Computed values

## GeNbTe in P4/nmm
r2SCAN+rVV10 results
absorption of a small sphere in water (400 to 700 nm): 9.4 μm²/μm³
absorption of a small sphere in water (700 to 1350 nm): 5.6 μm²/μm³

## Sc2Ir3Al9 in C2/c
r2SCAN results
mean Bader basin volume (Sc): 11.8 Å³
mean Bader basin volume (Ir): 39.1 Å³
mean Bader basin volume (Al): 9.0 Å³